{"formula": "MgAsSe₃", "sg": "R3̄", "xc": "HSE06+D3", "onset of strong absorption (10 per μm) [eV]": 2.805, "reflectance at 589 nm [%]": 22.97, "refractive index at 589 nm": 2.841, "extinction coefficient at 589 nm": 0.000, "refractive index at 193 nm": 2.397, "extinction coefficient at 193 nm": 1.512}
{"formula": "AlGa₇Ge₄O₂₀", "sg": "P2", "xc": "r²SCAN", "onset of strong absorption (10 per μm) [eV]": 5.112, "reflectance at 589 nm [%]": 8.306, "refractive index at 589 nm": 1.810, "extinction coefficient at 589 nm": 0.000, "refractive index at 193 nm": 2.035, "extinction coefficient at 193 nm": 0.396}
{"formula": "silver thioaluminate", "sg": "P3m1", "xc": "LAK", "onset of strong absorption (10 per μm) [eV]": 3.274, "reflectance at 589 nm [%]": 21.16, "refractive index at 589 nm": 2.703, "extinction coefficient at 589 nm": 0.000, "refractive index at 193 nm": 2.741, "extinction coefficient at 193 nm": 1.530, "observed": "AgAlS2 (chalcopyrite, I-42d): refractive index 2.3"}
{"formula": "SrCuCl₄", "sg": "I4/mcm", "xc": "vdW-DF2", "remark": "doubtful: so small a gap may close between the k-points", "onset of strong absorption (10 per μm) [eV]": 2.754, "reflectance at 589 nm [%]": 12.87, "refractive index at 589 nm": 2.005, "extinction coefficient at 589 nm": 0.419, "refractive index at 193 nm": 2.498, "extinction coefficient at 193 nm": 0.564}
{"formula": "Cu₄Zn₂TiGeS₈", "sg": "Pm", "xc": "r²SCAN", "onset of strong absorption (10 per μm) [eV]": 1.640, "reflectance at 589 nm [%]": 31.51, "refractive index at 589 nm": 3.211, "extinction coefficient at 589 nm": 1.010, "refractive index at 193 nm": 2.233, "extinction coefficient at 193 nm": 1.395}
{"formula": "BaAlSiH", "sg": "P3m1", "xc": "SCAN0", "onset of strong absorption (10 per μm) [eV]": 2.495, "reflectance at 589 nm [%]": 32.63, "refractive index at 589 nm": 3.665, "extinction coefficient at 589 nm": 0.000, "refractive index at 193 nm": 1.305, "extinction coefficient at 193 nm": 2.123}
{"formula": "Ga₂GeO₅", "sg": "Pnnm", "xc": "r²SCAN", "onset of strong absorption (10 per μm) [eV]": 4.958, "reflectance at 589 nm [%]": 8.551, "refractive index at 589 nm": 1.827, "extinction coefficient at 589 nm": 0.000, "refractive index at 193 nm": 2.043, "extinction coefficient at 193 nm": 0.418}
{"formula": "ZnAlNO", "sg": "Pca2₁", "xc": "mBEEF", "onset of strong absorption (10 per μm) [eV]": 4.375, "reflectance at 589 nm [%]": 11.54, "refractive index at 589 nm": 2.029, "extinction coefficient at 589 nm": 0.000, "refractive index at 193 nm": 2.269, "extinction coefficient at 193 nm": 0.414}
{"formula": "Sr₂Te₃Se₃", "sg": "Cm", "xc": "mTASK", "onset of strong absorption (10 per μm) [eV]": 2.240, "reflectance at 589 nm [%]": 32.80, "refractive index at 589 nm": 3.652, "extinction coefficient at 589 nm": 0.312, "refractive index at 193 nm": 1.776, "extinction coefficient at 193 nm": 1.270}
{"formula": "K₂LiAgTiS₄", "sg": "P1", "xc": "M11", "onset of strong absorption (10 per μm) [eV]": 5.859, "reflectance at 589 nm [%]": 8.196, "refractive index at 589 nm": 1.802, "extinction coefficient at 589 nm": 0.000, "refractive index at 193 nm": 2.004, "extinction coefficient at 193 nm": 0.030}
{"formula": "Mg₂Cd₃SSe₄", "sg": "Cm", "xc": "GGA-PBEsol", "onset of strong absorption (10 per μm) [eV]": 2.690, "reflectance at 589 nm [%]": 21.82, "refractive index at 589 nm": 2.718, "extinction coefficient at 589 nm": 0.286, "refractive index at 193 nm": 2.036, "extinction coefficient at 193 nm": 1.594}
{"formula": "Ca3SiO", "sg": "Pm-3m", "xc": "r²SCAN", "onset of strong absorption (10 per μm) [eV]": 0.482, "reflectance at 589 nm [%]": 27.77, "refractive index at 589 nm": 2.933, "extinction coefficient at 589 nm": 0.881, "refractive index at 193 nm": 1.240, "extinction coefficient at 193 nm": 1.436}
{"formula": "Lu₄Zr₃TiO₁₄", "sg": "R3̄m", "xc": "r²SCAN", "onset of strong absorption (10 per μm) [eV]": 3.994, "reflectance at 589 nm [%]": 14.58, "refractive index at 589 nm": 2.235, "extinction coefficient at 589 nm": 0.000, "refractive index at 193 nm": 2.491, "extinction coefficient at 193 nm": 0.815}
{"formula": "Hf₃ZrO₈", "sg": "Pm", "xc": "GGA-PBEsol", "onset of strong absorption (10 per μm) [eV]": 4.942, "reflectance at 589 nm [%]": 18.54, "refractive index at 589 nm": 2.513, "extinction coefficient at 589 nm": 0.000, "refractive index at 193 nm": 3.294, "extinction coefficient at 193 nm": 1.110}
{"formula": "Ag₂Cu₄AsPS₈", "sg": "Pm", "xc": "GGA-PBEsol", "onset of strong absorption (10 per μm) [eV]": 1.733, "reflectance at 589 nm [%]": 32.27, "refractive index at 589 nm": 3.455, "extinction coefficient at 589 nm": 0.746, "refractive index at 193 nm": 2.274, "extinction coefficient at 193 nm": 1.594}
{"formula": "Zn₄Sb₃PI₄", "sg": "Cm", "xc": "PBE0", "onset of strong absorption (10 per μm) [eV]": 3.113, "reflectance at 589 nm [%]": 24.10, "refractive index at 589 nm": 2.925, "extinction coefficient at 589 nm": 0.107, "refractive index at 193 nm": 2.003, "extinction coefficient at 193 nm": 2.098}